We ran PBEsol+DMFT on the (11-20) surface of SrRuFeO6 (P312) (10.1 Å film) and found that its calculated band gap is 0.00 eV.
We ran hybrid DFT (HSE06) on the (112̄0) facet of Mg₂Pb₃S₃Se₂ (R3m, No. 160) (film 6.0 angstroms in thickness) and found that its calculated band gap is 0.93 eV.
We ran hybrid DFT (HSE06) on the (100) surface of NiSn4 (P4/nbm) (12.5 Å film) and found that its calculated band gap is 0.00 eV.
We ran PBEsol+SOC on PuRh₉Ta₂ (P3̄m1, No. 164) and found that its calculated band gap is 0.00 eV.